We ran PBE on tetragonal LiLaBi2O7 in I-4m2 and found that its volume is 16 Å³ per atom.
When orthorhombic Ce2HfO6 in Immm is calculated with MACE-MPA-0 (machine-learned potential), the shear modulus (Hill average) is 65.39 GPa, the Young's modulus (Hill average) is 176.7 GPa, the energy relative to the P-3m1 structure is 2.96 meV/atom, the Poisson's ratio (Hill average) is 0.351, the longitudinal speed of sound in a polycrystal is 5.947 km/s and the transverse speed of sound in a polycrystal is 2.846 km/s.